| formula | space group | system | functional | net magnetic moment μ [Bohr magnetons per atom] |
|---|---|---|---|---|
| MnPd3Ag4 | Immm | spins ferromagnetic | PBEsol | 0.57 |
| CoAg<sub>4</sub> | Ibam | -0.75% [100] uniaxial strain | MS1 | 0.39 |